With r²SCAN+rVV10, we obtain for amorphous Nb92La8 oxide (remark: a learned potential made the glass) an average cation coordination number of 5.761, an average bond length of 2.007 Å and a formation energy of -2.915 eV per atom.